Simulation summary

When monoclinic LiAg₂GaF₆ in #14 is calculated with HSE06, the calculated band gap is 4.2 eV.